{"formula": "Cd1 F6 Na1 Y1", "sg": "P3", "xc": "DFT (r2SCAN)", "hole mass (in the ab plane) [m_e]": 20, "hole mass (along c) [m_e]": 5.2}
{"formula": "As1 Fe1 Te1", "sg": "P2₁", "xc": "DFT (r2SCAN)", "hole mass (along b) [m_e]": 1.9, "hole mass (at 6° from a) [m_e]": 2.8, "hole mass (at 6° from the normal to the ab plane) [m_e]": 6.2}
{"formula": "RbNaB2Br8", "sg": "R-3", "xc": "r²SCAN+rVV10", "hole mass (in the ab plane) [m_e]": 6.4, "hole mass (along c) [m_e]": 4.2}
{"formula": "Na2 Pb3 Se6 U1", "sg": "C2/m", "xc": "r²SCAN+rVV10", "hole mass (along [10−1]) [m_e]": 1.2, "hole mass (along [101]) [m_e]": 1.7, "hole mass (along b) [m_e]": 2.5}
{"formula": "As4 Ga2 Sr3", "sg": "C2/c", "xc": "r²SCAN+rVV10", "hole mass (at 10° from the normal to the ab plane) [m_e]": 0.17, "hole mass (at 10° from a) [m_e]": 0.68, "hole mass (along b) [m_e]": 0.71}
{"formula": "Rb1 S2 Sb1", "sg": "P1̄", "xc": "r²SCAN+rVV10", "hole mass (at 16° from the normal to the ab plane) [m_e]": 2.6, "hole mass (at 25° from b) [m_e]": 7.2, "hole mass (at 7° from a) [m_e]": 11}
{"formula": "Fr1 Gd1 Mo2 O8", "sg": "P3̄m1", "xc": "r²SCAN+U", "hole mass (in the ab plane) [m_e]": 11, "hole mass (along c) [m_e]": 4.5}
{"formula": "Hg2 Ir1 O6 Rb2", "sg": "P1̄", "xc": "DFT (r2SCAN)", "hole mass (at 10° from b) [m_e]": 3.3, "hole mass (at 24° from c) [m_e]": 8.2, "hole mass (at 5° from the normal to the bc plane) [m_e]": 40}
{"formula": "C-type VP3O9", "sg": "Cc", "xc": "r²SCAN+U", "hole mass (at 6° from the normal to the bc plane) [m_e]": 4.6, "hole mass (at 6° from c) [m_e]": 34}
{"formula": "NaSrBi", "sg": "P-62m", "xc": "r²SCAN+rVV10", "hole mass (in the ab plane) [m_e]": 1.4, "hole mass (along c) [m_e]": 0.18}
{"formula": "Al2 Mg2 Se5", "sg": "P3̄m1", "xc": "r²SCAN+rVV10", "hole mass (in the ab plane) [m_e]": 1.2}
{"formula": "Rb2TeCl4F2", "sg": "C2/m", "xc": "r²SCAN+rVV10", "hole mass (along b) [m_e]": 0.82, "hole mass (at 27° from [10−1]) [m_e]": 36}
{"formula": "As3 K2", "sg": "Fmmm", "xc": "r²SCAN+rVV10", "hole mass (along b) [m_e]": 0.39, "hole mass (along a) [m_e]": 0.41, "hole mass (along c) [m_e]": 2.4}
{"formula": "TlNb(AsO4)2", "sg": "P-3m1", "xc": "DFT (r2SCAN)", "hole mass (in the ab plane) [m_e]": 6.1, "hole mass (along c) [m_e]": 6.4}
{"formula": "N3 Sr2 V1", "sg": "C2/c", "xc": "DFT (r2SCAN)", "hole mass (at 32° from a) [m_e]": 0.90, "hole mass (at 32° from the normal to the ab plane) [m_e]": 1.6, "hole mass (along b) [m_e]": 4.3}
{"formula": "Ca1 Cs1 S4 Ta1", "sg": "P2₁/m", "xc": "r²SCAN+rVV10", "hole mass (along b) [m_e]": 0.56, "hole mass (at 7° from a) [m_e]": 5.6, "hole mass (at 7° from the normal to the ab plane) [m_e]": 21}
{"formula": "K2Ru(NO)(NO2)2Cl3", "sg": "P21/m", "xc": "DFT (r2SCAN)", "hole mass (along b) [m_e]": 5.8, "hole mass (along a) [m_e]": 6.0}
{"formula": "Ag1 Bi2 O6 V1", "sg": "R3", "xc": "DFT (r2SCAN)", "hole mass (in the ab plane) [m_e]": 1.5, "hole mass (along c) [m_e]": 7.5}
{"formula": "Mg1 O12 P4 V1", "sg": "C2/c", "xc": "r²SCAN+U", "hole mass (along c) [m_e]": 7.2, "hole mass (along b) [m_e]": 11}
{"formula": "Ca1 F6 Mn2", "sg": "P4₂/mnm", "xc": "r²SCAN+U", "hole mass (in the ab plane) [m_e]": 3.8}
{"formula": "Ba2 Ir1 O4", "sg": "P2₁/c", "xc": "DFT (r2SCAN)", "hole mass (at 12° from a) [m_e]": 39}
{"formula": "Tutton salt Rb₂Zn(SO₄)₂·6H₂O", "xc": "DFT (r2SCAN)", "hole mass (along c) [m_e]": 8.6, "hole mass (along b) [m_e]": 30}
{"formula": "K4 Se4 Si1", "sg": "P4₂/nmc", "xc": "r²SCAN+rVV10", "hole mass (in the ab plane) [m_e]": 4.2, "hole mass (along c) [m_e]": 13}
{"formula": "Hf1 O6 Pt1 Sr2", "sg": "P2₁/c", "xc": "DFT (r2SCAN)", "hole mass (along b) [m_e]": 2.7, "hole mass (at 3° from c) [m_e]": 3.1, "hole mass (at 3° from the normal to the bc plane) [m_e]": 3.2}
{"formula": "In1 S6 Sm3", "sg": "Pnnm", "xc": "DFT (r2SCAN)", "hole mass (along b) [m_e]": 1.0, "hole mass (along c) [m_e]": 2.2, "hole mass (along a) [m_e]": 2.5}
{"formula": "KLiSnCl6", "sg": "P-31c", "xc": "r²SCAN+rVV10", "hole mass (in the ab plane) [m_e]": 9.7, "hole mass (along c) [m_e]": 22}
{"formula": "As4 Cd5 Rb2", "sg": "Cmcm", "xc": "r²SCAN+rVV10", "hole mass (along a) [m_e]": 0.19, "hole mass (along b) [m_e]": 0.98, "hole mass (along c) [m_e]": 1.5}
{"formula": "Ba5 Hf4 S13", "sg": "I4/mmm", "xc": "r²SCAN+rVV10", "hole mass (in the ab plane) [m_e]": 1.2, "hole mass (along c) [m_e]": 6.8}
{"formula": "Br5 Cs4 Tl1", "sg": "I4", "xc": "r²SCAN+rVV10", "hole mass (along c) [m_e]": 0.80}
{"formula": "Co3(C2O4)(SeO3)2", "sg": "C2/m", "xc": "r²SCAN+U", "hole mass (at 5° from the normal to the bc plane) [m_e]": 4.4, "hole mass (along b) [m_e]": 7.5, "hole mass (at 5° from c) [m_e]": 13}
{"formula": "Ca1 La1 O6 Ti2", "sg": "P2", "xc": "r²SCAN+U", "hole mass (along a) [m_e]": 0.84, "hole mass (along b) [m_e]": 7.6}
{"formula": "As3 Mn3 Na3 O15 Sm1", "sg": "P6₃/m", "xc": "r²SCAN+U", "hole mass (in the ab plane) [m_e]": 23, "hole mass (along c) [m_e]": 2.2}